First-principles data

## free-standing (111) slab of cubic (Fm-3m) HfO₂ with 5 cation layers, H₂O adsorbed on both faces, 4 per 44 Å² on each
LDA on r2SCAN+rVV10 geometries results
remark: not checked against measurements; the film left that phase as it relaxed, and what it became depends on the search; sensitive to the arrangement of H
abs(E_vac(top face) − E_vac(bottom face)): 0.00 eV

## clean (100) surface of NiO, etch step SF4(g) → F (on 1 Ni) + SF3 (on 2 Ni and 1 O), with the surface's Ni-O parted (SF4 breaking its S-F bond), 1.38 nm² slab cell
rev-vdW-DF2//r2SCAN+rVV10 results
remark: not checked against measurements; no Hubbard U; the path starts from an adduct; the saddle covers only a later part of the step; the saddle covers only part of the step
transition-state energy relative to the final state, ETS − EFS: 0.24 eV

## amorphous In-Ga-O with In:Ga = 3:1, O atom (bonded to 3 In; 3.54 Å from the defect) at an O vacancy holding one H (charge -1; as H on metal; the missing O was bonded to 3 In and 1 Ga; nearest metals Ga at 1.7 Å, In at 1.9 Å, In at 2.4 Å, In at 2.5 Å and In at 3.6 Å)
LAK on r2SCAN geometries results
remark: such values missed their lab check; a learned potential made the glass; it may ionize in a larger cell; metals trap two of the electrons, and in HSE06 such forms are almost never as stable as charge +1
electric quadrupole coupling constant C_Q of the O-17 nucleus: 5.21 MHz

## Ru(0001) with a quarter monolayer of atomic oxygen adsorbed at hcp hollows in a (2×2) arrangement, surface Ru atom (bonded to 9 Ru, and to Cl of the adsorbate; 1.2 Å below the adsorbate-free surface's top heavy atom) beside intact adsorbed SiMeCl3, θ = 0.99 nm⁻²
PBEsol ΔSCF on r2SCAN+rVV10 geometries results
remark: its lab check passed, but had no case like this; at best metastable, as a reacted form is lower
BE(Ru 3d5/2) relative to the Fermi edge with single-line experimental calibration: 279.64 eV
Ru 3d5/2 chemical shift referenced to the substrate's own Ru 3d5/2 line: -0.35 eV

## silanol-terminated SiO₂(101) in the α-cristobalite structure, αOH = 4.9 OH/nm² (single silanols only), reaction O-Ni(C5H5)* + NH3 → O-Ni(NH2)* + CpH (co-reactant's ligand exchange; following O-H* + NiCp2 → O-Ni(C5H5)* + CpH; the grafted Ni is bonded to one O of the surface), in-plane supercell area 1.63 nm²
transition-state theory on ωB97M-V//r2SCAN+rVV10 results
remark: r2SCAN+rVV10 missed its lab check on barriers; the products lie above the transition state
decadic logarithm of the rate per available site in 1/s, from the gas phase over the barrier, at 1 Torr and 200 °C: -10.7
decadic logarithm of the rate per available site in 1/s, from the gas phase over the barrier, at 1 Torr and 300 °C: -8.5
decadic logarithm of the rate per available site in 1/s, from the gas phase over the barrier, at 1 Torr and 400 °C: -6.9
log10 k (s⁻¹) for barrier crossing from the adsorbed state, 100 °C: -16.1
log10 k (s⁻¹) for barrier crossing from the adsorbed state, 200 °C: -10.0
log10 k (s⁻¹) for barrier crossing from the adsorbed state, 300 °C: -6.1

## c-Si, Tc_Si defect, spin-polarized, total moment 2 μB at charge state +1 and 1 μB at charge state 0
HISS results
remark: such values missed their lab check
vertical PL energy, conduction band electron captured by the defect at q = +1: 1.05 eV
vertical photoionization energy for electron emission from charge state 0: 1.23 eV
Eem^vert (h⁺ capture, initial q = 0): 0.19 eV
E_abs for hole photoemission to the valence band from q = +1 (vertical): 0.37 eV

## Br-covered InP(110) at a coverage of 10.9 Br atoms/nm², starting from the clean surface, removal of one surface atom as InBr2(g), 1.47 nm² slab cell
HSE06//r2SCAN+rVV10 results
remark: not checked against measurements; a rebuilt layer, which a real surface needn't reach; an upper bound
E_removal (easiest site found, any ligands from the surface): 2.30 eV

## rock-salt MgO, Ag_Mg defect, charge 0, spin 1/2, about D4h symmetry, nucleus: O with 5 Mg at 2.09 to 2.13 Å and 1 Ag at 2.14 Å, 2.14 Å from the atom with the most spin, mean of 2 alike
HSE06 results
net p-electron spin within the atom's projector augmented-wave sphere: 0.133 electrons